Calculated properties

formula	system	functional	remark	result
freestanding HfO$_2$ membrane with (112) faces and 8 cation layers, derived from the tetragonal P42/nmc polymorph	planes indexed using lattice constants 3.6, 3.6, 5.2 Å, after adsorption of 4 H$_2$O on each face of the 36 Å² cell	r2SCAN+rVV10	not checked against measurements; it may have no barrier to the lower form; only metastable	effective coordination number in cation layer 1 (counted from the surface, mean of both faces) 7.2
a free-standing (101) film of 8 cation layers cut from polar orthorhombic (Pca21) Hf0.5Zr0.5O2	polar axis c, Hf and Zr in alternate planes, with 1 HF taken up on each face per 37 Å² cell	r2SCAN+rVV10	not checked against measurements; it may have no barrier to the lower form; only metastable	effective coordination number in cation layer 1 (counted from the polarization's positive face) 5.8; effective coordination number in cation layer 2 (counted from the polarization's positive face) 6.3; effective coordination number in cation layer 3 (counted from the polarization's positive face) 6.6; effective coordination number in cation layer 4 (counted from the polarization's positive face) 6.5; effective coordination number in cation layer 5 (counted from the polarization's positive face) 6.3; effective coordination number in cation layer 6 (counted from the polarization's positive face) 6.5
unsupported orthorhombic GeO$_2$(001) film (α-PbO$_2$ type, Pbcn, 6 cation layers)	4.3 × 5.3 × 4.8 Å cell setting, 2×1 lateral supercell, uptake of 2 H$_2$O per 46 Å² of each surface	r2SCAN+rVV10	not checked against measurements	effective coordination number in cation layer 1 (counted from the surface, mean of both faces) 5.3; effective coordination number in cation layer 2 (counted from the surface, mean of both faces) 5.9; effective coordination number in cation layer 3 (counted from the surface, mean of both faces) 6.0